Simulation summary

4H-SiC, silicon-site cobalt, site 2b at 1/3 2/3 0.25 | r2SCAN with HSE06 band edges | (+/0) defect level above the top of the valence band 1.32 eV | (+/0) defect level below the bottom of the conduction band 1.82 eV | (0/−) defect level above the top of the valence band 1.73 eV | (0/−) defect level below the bottom of the conduction band 1.42 eV | (−/2−) defect level above the top of the valence band 2.22 eV | (−/2−) defect level below the bottom of the conduction band 0.92 eV
orthorhombic Sr₄Ba₃O₇ in Immm, missing strontium atom, site 4i at 0 0 0.43 | r2SCAN with HSE06 band edges (remark: further charges may be stable) | (−/2−) defect level above the top of the valence band 0.67 eV | (−/2−) defect level below the bottom of the conduction band 3.19 eV
cubic Sc₂O₃ in Ia3̄, interstitial hydrogen atom next to a missing oxygen atom | hybrid DFT (HSE06) (remark: the atom fills the vacancy) | (3+/+) defect level above the top of the valence band 2.19 eV | (3+/+) defect level below the bottom of the conduction band 3.51 eV | (+/0) defect level above the top of the valence band 5.11 eV | (+/0) defect level below the bottom of the conduction band 0.58 eV | (0/−) defect level above the top of the valence band 5.15 eV | (0/−) defect level below the bottom of the conduction band 0.55 eV
monoclinic In₂BaO₄ in P2₁/c, indium antisite on the barium site, site 4e at 0.25 0.74 0.31 | hybrid DFT (HSE06) | (+/0) defect level above the top of the valence band 2.78 eV | (+/0) defect level below the bottom of the conduction band 0.00 eV
cubic Cu₃Tb₃Sb₄ in I4̄3d, copper self-interstitial | DD-RSH-CAM (remark: 4f levels left out) | (+/0) defect level above the top of the valence band 0.36 eV | (+/0) defect level below the bottom of the conduction band 0.00 eV
monoclinic HfMg₂O₄ in C2/m, oxygen self-interstitial | hybrid DFT (HSE06) | (+/0) defect level above the top of the valence band 1.13 eV | (+/0) defect level below the bottom of the conduction band 4.35 eV | (0/2−) defect level above the top of the valence band 2.54 eV | (0/2−) defect level below the bottom of the conduction band 2.95 eV
monoclinic Zn₃Te₂Se in Cc, selenium-site fluorine | DD-RSH-CAM | (+/−) defect level above the top of the valence band 1.71 eV | (+/−) defect level below the bottom of the conduction band 1.01 eV
triclinic TiBa₄N₄ in P1̄, interstitial hydrogen atom | hybrid DFT (HSE06) | (+/−) defect level above the top of the valence band 1.10 eV | (+/−) defect level below the bottom of the conduction band 0.57 eV
orthorhombic HfO₂ in Pca2₁, hafnium-site zirconium next to hafnium-site lanthanum | DFT (r2SCAN) (remark: the host may rearrange around La_Hf–Zr_Hf(+1); the host may rearrange around La_Hf–Zr_Hf(+2)) | (2+/+) defect level above the top of the valence band -0.23 eV
monoclinic HgCu₂SiTeS₃ in Cm, sulfur-site fluorine, site 4b at 0.35 0.28 0.21 | r2SCAN with HSE06 band edges (remark: further charges may be stable) | (+/−) defect level above the top of the valence band 0.99 eV | (+/−) defect level below the bottom of the conduction band 0.22 eV
cubic SnSrF₆ in Fm3̄m, missing fluorine atom | hybrid DFT (HSE06) | (+/0) defect level above the top of the valence band 5.28 eV | (+/0) defect level below the bottom of the conduction band 2.82 eV | (0/−) defect level above the top of the valence band 6.33 eV | (0/−) defect level below the bottom of the conduction band 1.76 eV
trigonal BaSi₄O₉ in P321, oxygen-site nitrogen, site 6g at 0.11 0.79 0.33 | r2SCAN with HSE06 band edges (remark: further charges may be stable) | (2+/0) defect level above the top of the valence band 1.14 eV | (2+/0) defect level below the bottom of the conduction band 5.31 eV | (0/−) defect level above the top of the valence band 2.54 eV | (0/−) defect level below the bottom of the conduction band 3.91 eV